{"formula": "TlBa2F5", "sg": "R3m", "xc": "r2SCAN+rVV10", "heat of formation [eV/atom]": -3.60}
{"formula": "PbGe12Si11O48", "sg": "C2", "case": "gap: G0W0", "xc": "G0W0@r2SCAN", "remark": "may be a smaller cell's indirect gap", "calculated minimum direct G0W0 band gap without excitonic effects [eV]": 5.95}